a metal–ferroelectric–metal stack (P4mm PbTiO3 (001) film, VN (001) electrodes, short-circuited) (16 cation planes thick, ending in TiO2 below and PbO above, rock-salt VN strained to fit the film, abrupt single-domain model, polarized toward the top interface) was studied in r²SCAN+rVV10 (remark: not checked against measurements; the electrode is strained by up to 5.3%; carriers spilled into the film in r2SCAN+rVV10, so barriers and fields reflect a pinned band edge, not the interface), where its ratio of the out-of-plane polarization in the middle of the film to that of the bulk equals 98 %.
Within r²SCAN+rVV10, a shorted capacitor of wurtzite Ga0.67Sc0.33N (0001) between N-ended HfN(111) electrodes (8 cation planes thick, ordered alloy with zigzag chains of the rarer cation, rock-salt HfN strained to fit the film, abrupt single-domain model) (remark: not checked against measurements; an electrode reconstructed) is found to have a ratio of the out-of-plane polarization in the middle of the film to that of the bulk of 94 %.
an orthorhombic (Pca2_1) Hf0.5Zr0.5O2(001) ferroelectric capacitor with O-terminated RuO2(100) electrodes at zero bias (8 cation planes thick, ordered alloy, rutile RuO2 strained to fit the film, abrupt single-domain model, polarization counted from cubic fluorite, with 1/2 O added for each outermost cation at its top interface, polarized away from the top interface) was studied in r²SCAN+rVV10 (remark: not checked against measurements; the film became distorted at an interface), where its ratio of the out-of-plane polarization in the middle of the film to that of the bulk equals 56 %.
a wurtzite Al0.67Sc0.33N(0001) thin-film capacitor with its top and bottom Pt(111) electrodes shorted together (8 cation planes thick, ordered alloy with zigzag chains of the rarer cation, fcc Pt strained to fit the film, abrupt single-domain model, with Al in place of the metal of the electrode's first plane at its top interface, polarized away from the top interface) was studied in r²SCAN+rVV10 (remark: not checked against measurements; an electrode reconstructed), where its ratio of the out-of-plane polarization in the middle of the film to that of the bulk equals 101 %.
Within r²SCAN+rVV10, a wurtzite AlN(0001) thin-film capacitor with its top and bottom Pt(111) electrodes shorted together (8 cation planes thick, fcc Pt strained to fit the film, single domain, with 1/3 F added for each outermost cation at its top interface, polarized toward the top interface) (remark: not checked against measurements; an electrode reconstructed) is found to have a ratio of the out-of-plane polarization in the middle of the film to that of the bulk of 99 %.
Within r²SCAN+rVV10, a shorted metal-insulator-metal capacitor with WSi2(110) electrodes and a wurtzite ZnO(0001) dielectric (8 cation planes thick, tetragonal WSi2 strained to fit the film, abrupt single-domain model) (remark: not checked against measurements; the electrode is strained by up to 5.8%; carriers spilled into the film in r2SCAN+rVV10, so barriers and fields reflect a pinned band edge, not the interface) is found to have a ratio of the out-of-plane polarization in the middle of the film to that of the bulk of 104 %.
an orthorhombic (Pca2_1) ZrO2(001) ferroelectric capacitor with Au(111) electrodes at zero bias (8 cation planes thick, fcc Au strained to fit the film, abrupt single-domain model, polarization counted from cubic fluorite) was studied in r²SCAN+rVV10 (remark: not checked against measurements; an electrode reconstructed), where its ratio of the out-of-plane polarization in the middle of the film to that of the bulk equals 104 %.
a wurtzite Zn0.67Mg0.33O(0001) film sandwiched between Al-terminated RhAl(001) electrodes under short-circuit conditions (8 cation planes thick, ordered alloy with zigzag chains of the rarer cation, CsCl-type RhAl strained to fit the film, single domain) was studied in r²SCAN+rVV10 (remark: not checked against measurements; the electrode is strained by up to 5.8%; an interface reacted; a band edge is near the Fermi level in r2SCAN+rVV10, so carriers may spill into the film), where its ratio of the out-of-plane polarization in the middle of the film to that of the bulk equals 102 %.
a wurtzite Al0.86Sc0.14N(0001) thin-film capacitor with its top and bottom Ta(111) electrodes shorted together (8 cation planes thick, ordered alloy with zigzag chains of the rarer cation, bcc Ta strained to fit the film, abrupt single-domain model) was studied in r²SCAN+rVV10 (remark: not checked against measurements; an electrode reconstructed), where its ratio of the out-of-plane polarization in the middle of the film to that of the bulk equals 98 %.